Computed values

Na2PtCuSn2 (space group #11) by r2SCAN meta-GGA => formation enthalpy -0.32 eV atom⁻¹
Ag2Te4O11 (space group #59) by r2SCAN meta-GGA => formation enthalpy -0.83 eV atom⁻¹
Ni2GaSi3 (space group #160) by r2SCAN meta-GGA => formation enthalpy -0.38 eV atom⁻¹
YHf2NbC2N2 (space group #166) by r2SCAN meta-GGA => formation enthalpy -1.45 eV atom⁻¹